Computed values

r2SCAN run on WFe2Zn (Fm-3m) finished: formation energy from the elements = 0.1 eV/atom
r2SCAN run on Pt5Au3 (Cmmm) finished: volume-specific absorption cross-section σ_abs/V of a small sphere in H₂O (400–700 nm) = 17 μm²/μm³, volume-specific absorption cross-section σ_abs/V of a small sphere in H₂O (700–1350 nm) = 3.0 μm²/μm³
HSE06 run on monoclinic C₁₆H₁₄Br₂CuN₂O₄ (C2/c, no. 15) finished: calculated band gap E_g = 2.6 eV
r2SCAN run on orthorhombic Nb1 Sn1 Ta14 (Cmmm, no. 65), 119Sn Mössbauer resonance finished: Sn IS vs. CaSnO₃ or SnO₂ = 1.32 mm/s, Sn quadrupole splitting = 0.33 mm/s, electric field gradient V_zz at Sn = -3.44 ×10²¹ V/m², asymmetry parameter of the electric field gradient at Sn = 0.97